Calculations on cubic RhIr₇ (space group #225) with BLYP yield a bulk modulus of 283 GPa. Calculations on monoclinic PbSi₄O₉ (space group #5) with PBEsol yield a lowest optical phonon at the zone centre (negative if imaginary) of 56.29 cm⁻¹, a mean electronic relative permittivity of 3.545 and a long-wavelength refractive index (mean over directions) of 1.883. With HSE06, we obtain for ZrTa2MoSi2 (space group Cm) (remark: doubtful: it includes the strain energy of another functional's geometry) an energy of formation of -0.6 eV/atom. Calculations on orthorhombic RbAgZnSe₂ (space group #67) with PBEsol yield a shear modulus (Hill average) of 6.39 GPa, a Young's modulus (Hill average) of 17.38 GPa, a Poisson's ratio (Hill average) of 0.360, a longitudinal speed of sound in a polycrystal of 2.384 km/s, a transverse speed of sound in a polycrystal of 1.115 km/s and an elastic Debye temperature of 124.7 K. Calculations on CdI2-type vanadium diiodide (-3% strain applied along the [11̄00] axis) with r²SCAN+rVV10 yield a largest spin moment on one atom of 2.798 μB, an energy relative to the unstrained cell of 5.215 meV/atom and a uniaxial stress, positive in tension of -1.708 GPa. With r2SCAN, we obtain for cubic IrAsSe (space group #198) a density of 10.79 g/cm³, a mean distance to the nearest neighbour of 2.450 Å, a lattice constant a of 5.973 Å and a mean distance from Se to its 4 nearest neighbours of 2.501 Å. As measured, IrAsSe (pyrite-type derivative) has a density of 10.97 g/cm³ (298 K, X-ray density). With PET-MAD-S 1.6 (machine-learned potential), we obtain for rhombohedral In₆Si₅ (space group #167) a bulk modulus of 59 GPa. Calculations on orthorhombic CaCd₃O₄ (space group #47) with r2SCAN (remark: without LO-TO splitting) yield a top optical phonon of 448 cm-1.